First-principles data

With PBEsol on HSE06 geometries, we obtain for Hf substituting for Al next to Zn substituting for Al in α-Al2O3 in R-3c (charge +1, spin 1/2, about C1 symmetry, nucleus: Hf with 6 O at 1.99 to 2.09 Å, part of the defect, 3.98 Å from the atom with the most spin) (remark: HSE06, which gave the structure, may spread the hole too far; the isotropic part lacks core polarization) a ¹⁷⁷Hf isotropic hyperfine parameter a_iso of -3.94 MHz and a dipolar ¹⁷⁷Hf hyperfine coupling constant T (A∥ = a_iso + 2T) of 0.31 MHz.
Calculations on C on O's site in HfZrO4 in Pc (on the O site with 2 Hf + 2 Zr neighbours at a mean 2.19 Å, and after taking an electron on the O site with 2 Hf + 2 Zr neighbours at a mean 2.19 Å, net spin 0 μB at charge +4 and 1 μB at charge +3, in a metastable form at charge +3) with DD-r²SCAN (remark: it has rearranged away from the named sites) yield a (4+/3+) transition level above the valence band of 4.63 eV and a (4+/3+) transition level below the conduction band of 1.70 eV.